1. Cu4ScMg [F-43m, no. 216], on the lattice of MgYCu4: r2SCAN meta-GGA room-temperature resistivity 15.5 μΩ cm
2. AgY5 [P4/mmm, no. 123]: r2SCAN meta-GGA room-temperature resistivity 97.4 μΩ cm
3. YRuIrGa2 [I-4m2]: GGA-PBEsol room-temperature resistivity 71.1 μΩ cm
4. NiTi2 [I4/mmm, no. 139]: GGA-PBEsol room-temperature resistivity 18.6 μΩ cm
5. Ni6HfGe [P-6m2, no. 187]: r2SCAN meta-GGA room-temperature resistivity 29.3 μΩ cm
6. AlGa2IrSc3Ge2 [Amm2, no. 38]: GGA-PBEsol room-temperature resistivity 37.5 μΩ cm
7. Al2Pd4YLu [P-6m2, no. 187]: GGA-PBEsol room-temperature resistivity 15.2 μΩ cm
8. Ti2InB2 [Cmmm]: GGA-PBEsol room-temperature resistivity 19.6 μΩ cm
9. NiRhIrZr [Pmmm, no. 47]: GGA-PBEsol room-temperature resistivity 14.4 μΩ cm
10. Pd (palladium) [Fm-3m, no. 225], -0.75% biaxial strain in the (111) plane: r2SCAN meta-GGA room-temperature resistivity 9.1 μΩ cm; vs experiment: unstrained Pd (Fm-3m): resistivity 10.8 μΩ cm (bulk value)
11. Zn2RhBa [R3m, no. 160], on the lattice of BaRhCu2: GGA-PBEsol room-temperature resistivity 39.4 μΩ cm
12. In2Nb [P4/mmm, no. 123]: r2SCAN meta-GGA room-temperature resistivity 19.5 μΩ cm
13. GaBNSb [P3m1, no. 156], +1.2% biaxial strain in the (0001) plane: GGA-PBEsol room-temperature resistivity 46.3 μΩ cm
14. MgTiNi2 [Fm-3m]: GGA-PBEsol (remark: doubtful: two programs disagree under PBEsol) room-temperature resistivity 18.2 μΩ cm
15. VH (vanadium monohydride) [Cccm, no. 66], on the lattice of TaH: r2SCAN meta-GGA room-temperature resistivity 44.4 μΩ cm
16. VWSiGe3 [Cm, no. 8]: r2SCAN meta-GGA room-temperature resistivity 19.3 μΩ cm
17. LuSi (lutetium monosilicide) [Cmcm, no. 63]: GGA-PBEsol room-temperature resistivity 18.6 μΩ cm; vs experiment: resistivity 77 μΩ cm (298 K)
18. AlCuRu [P-3m1, no. 164]: GGA-PBEsol room-temperature resistivity 15.8 μΩ cm
19. Rh5Ta3 [Amm2, no. 38], on the lattice of Mo3Rh5: r2SCAN meta-GGA room-temperature resistivity 47.6 μΩ cm
20. MgSr2Ba [P4mm, no. 99]: GGA-PBEsol room-temperature resistivity 58.4 μΩ cm
21. Sn2Na5 [R-3m, no. 166]: GGA-PBEsol room-temperature resistivity 33.0 μΩ cm
22. AgAuLaGe2 [I-4m2, no. 119]: r2SCAN meta-GGA room-temperature resistivity 21.5 μΩ cm
23. Al6TaNb [C2/m, no. 12]: GGA-PBEsol (remark: doubtful) room-temperature resistivity 23.9 μΩ cm
24. Mo6TiHf [Cmmm, no. 65]: r2SCAN meta-GGA room-temperature resistivity 8.6 μΩ cm
25. V4B2SnGe [P-6m2, no. 187]: r2SCAN meta-GGA room-temperature resistivity 31.6 μΩ cm
26. Ti2TaMo3 [Cmm2]: r2SCAN meta-GGA room-temperature resistivity 30.7 μΩ cm
27. orthorhombic IrV: r2SCAN meta-GGA room-temperature resistivity 18.0 μΩ cm
28. Zr4CN3 [Pmmm, no. 47]: r2SCAN meta-GGA room-temperature resistivity 15.9 μΩ cm
29. Co3RhRu2Ta2 [C2/m, no. 12]: GGA-PBEsol room-temperature resistivity 18.2 μΩ cm
30. LaPtAl3 [I4mm], on the lattice of SrPtAl3: GGA-PBEsol room-temperature resistivity 29.4 μΩ cm
31. VSiSb [P4/nmm, no. 129]: GGA-PBEsol (remark: doubtful) room-temperature resistivity 21.4 μΩ cm
32. LaLu2Zn [P4mm]: r2SCAN meta-GGA room-temperature resistivity 76.4 μΩ cm